Calculated properties

Within MACE-MPA-0 (machine-learned potential), Co4PtNi3 in R3m (remark: without LO-TO splitting) is found to have a highest optical phonon frequency at Γ of 256 cm-1. Ga2AlP3 in F222 was studied in OFR2, where its DOS within ~0.4 eV of E_F equals 0.316 states/eV per atom. Within HISS, the (101) surface of Ti5AlPb2 in I4/mcm (11.6 Å film) is found to have a calculated energy band gap of 0.00 eV. Br substituting for S in chalcopyrite CuInS2 in I-42d (1 in 16) was studied in r2SCAN, where its substitution energy equals 1.27 eV. Within HSE06, the (110) surface of CoPt2Ni4 in C2/m (10.0 Å film) is found to have a net magnetization of 0.96 μ_B/atom. An isolated sheet of HfSTe in P2/m (1 layer) was studied in HSE12, where its calculated energy band gap equals 0.18 eV. Mn2Al3Cd9 in C2 was studied in PBEsol+DMFT, where its largest paramagnetic-state d-shell local moment at long times equals 3.174 Bohr magnetons and its largest instantaneous d-shell moment m_inst equals 3.354 Bohr magnetons. Within HSE06, a substitutional Ga impurity at the Pt site (site 2 of 3) in Ca2Pt4ZnSi3 in P-4m2 (1 in 16) is found to have a DOS within ~0.4 eV of E_F of 0.367 states/eV per atom. Within r2SCAN+D3(BJ), an isolated sheet of BiInTe3 in P21/m (1 layer) is found to have a cleavage energy of 0.19 J m⁻². Within SG4, a substitutional Cd impurity at the Sr site in tetragonal perovskite strontium hafnate (1 in 8) (remark: doubtful: the cell's symmetry or starting geometry may have kept it from a lower structure) is found to have a substitution energy of 4.78 eV. Within PBEsol+DMFT, the (100) surface of W4Mo in I4/m (3.5 Å film) is found to have a largest paramagnetic-state d-shell local moment at long times of 0.179 Bohr magnetons, a largest instantaneous d-shell moment m_inst of 1.782 Bohr magnetons and a quasiparticle mass renormalisation of 1.056. CsAgTeCl6 in P312 was studied in SevenNet-l3i5 (machine-learned potential), where its atomic volume equals 37.0 Å3/atom.